First-principles data

We ran r²SCAN on a Nb-for-In substitution (Nb(In)) in ZnInGaO4 (space group R3m) (modeled as ordered, charge state q = +2) and found that its distance of the niobium atom from its nominal lattice position is 0.14 Å.